Computed values

Sr2Fe2O5 (P4/mmm), spins ferromagnetic
functional: DFT-r2SCAN
magnetization M: 0.87 μB/atom

NbWCo6 (P-6m2), spins alternating (0001) planes
functional: DFT (LDA)
magnetization M: 0.00 μB/atom